At the r2SCAN with HSE06 band edges level, Zn3(AsO4)2 (P21/c) (remark: only lower bounds) shows a p-type pinning level above the valence band edge of 1.50 eV and an n-type doping limit below the CBM of 0.55 eV.
According to r2SCAN with HSE06 band edges, La3ZnAlS7 (P63) has a p-type pinning level above the valence band edge of 0.52 eV and an n-type doping limit below the CBM of 0.91 eV.
According to r2SCAN with HSE06 band edges, InSiO3 (P-31m) has a p-type pinning level above the valence band edge of 1.35 eV and an n-type doping limit below the CBM of -0.08 eV.
According to r2SCAN+rVV10 with HSE06 band edges, Ga2TeS4 (I4/m) has a p-type pinning level above the valence band edge of 0.38 eV and an n-type doping limit below the CBM of 1.32 eV.
According to r2SCAN with HSE06 band edges, YScO2Se (P2_1/m) has a p-type pinning level above the valence band edge of 0.32 eV and an n-type doping limit below the CBM of -0.26 eV.
At the r2SCAN with HSE06 band edges level, KNaSmTaO5 (P4/nmm) (remark: only lower bounds) shows a p-type pinning level above the valence band edge of 1.19 eV and an n-type doping limit below the CBM of 0.25 eV.
According to r2SCAN+rVV10 with HSE06 band edges, Tb7RhI12 (R-3) has a p-type pinning level above the valence band edge of -1.04 eV and an n-type doping limit below the CBM of -0.18 eV.
At the r2SCAN with HSE06 band edges level, Ba2LaTaO6 (P2_1/c) (remark: only lower bounds) shows a p-type pinning level above the valence band edge of 1.17 eV and an n-type doping limit below the CBM of 0.26 eV.
At the r2SCAN with HSE06 band edges level, AgMg2GaS4 (I-42m) shows a p-type pinning level above the valence band edge of 0.81 eV and an n-type doping limit below the CBM of 0.85 eV.
At the r2SCAN with HSE06 band edges level, OsGa3 (P4_2/mnm) shows a p-type pinning level above the valence band edge of -0.50 eV and an n-type doping limit below the CBM of -0.53 eV.
At the r2SCAN with HSE06 band edges level, Y3ScO6 (Ia-3) (remark: only lower bounds) shows a p-type pinning level above the valence band edge of 0.71 eV and an n-type doping limit below the CBM of -0.12 eV.
At the r2SCAN with HSE06 band edges level, MgHf2O5 (Cmcm) shows a p-type pinning level above the valence band edge of 2.19 eV and an n-type doping limit below the CBM of 0.74 eV.
At the r2SCAN with HSE06 band edges level, Rb2NaAl6F21 (C2) (remark: only lower bounds; By its imaginary polar vibration the perfect crystal would distort at 0 K, and these numbers are for the undistorted form) shows a p-type pinning level above the valence band edge of 1.57 eV.
According to r2SCAN with HSE06 band edges, HgBeS2 (I-42d) has a p-type pinning level above the valence band edge of 0.08 eV and an n-type doping limit below the CBM of 0.49 eV.
At the r2SCAN with HSE06 band edges level, monoclinic HfO2 (P21/c) shows a p-type pinning level above the valence band edge of 0.92 eV and an n-type doping limit below the CBM of -0.11 eV.
At the r2SCAN with HSE06 band edges level, CaGe(BO3)2 (R-3) (remark: only lower bounds) shows a p-type pinning level above the valence band edge of 1.43 eV and an n-type doping limit below the CBM of 1.52 eV.
According to r2SCAN with HSE06 band edges, LiNbO3-type magnesium titanate (R3c) has a p-type pinning level above the valence band edge of 2.26 eV and an n-type doping limit below the CBM of 0.56 eV.
According to r2SCAN with HSE06 band edges, Sr2Zr3O8 (C2/m) (remark: only lower bounds) has a p-type pinning level above the valence band edge of 1.59 eV and an n-type doping limit below the CBM of -0.11 eV.
According to r2SCAN with HSE06 band edges, In2O(PO4) (P-1) has a p-type pinning level above the valence band edge of 1.11 eV and an n-type doping limit below the CBM of -0.05 eV.
According to r2SCAN with HSE06 band edges, cesium hexafluorobismuthate (CsBiF6) (R-3) (remark: only lower bounds) has a p-type pinning level above the valence band edge of 0.98 eV.
At the r2SCAN with HSE06 band edges level, α-strontium phosphate (remark: only lower bounds) shows a p-type pinning level above the valence band edge of 1.01 eV and an n-type doping limit below the CBM of 2.21 eV.
At the r2SCAN with HSE06 band edges level, clinoenstatite (magnesium metasilicate) (P2_1/c) (remark: only lower bounds) shows a p-type pinning level above the valence band edge of 0.94 eV and an n-type doping limit below the CBM of 0.93 eV.
According to r2SCAN+rVV10 with HSE06 band edges, strontium indium sulfide (SrIn2S4) (Fddd) (remark: only lower bounds) has a p-type pinning level above the valence band edge of 0.50 eV and an n-type doping limit below the CBM of 0.08 eV.
At the r2SCAN+rVV10 with HSE06 band edges level, Zn5Te4S (Imm2) shows a p-type pinning level above the valence band edge of -0.75 eV and an n-type doping limit below the CBM of 0.34 eV.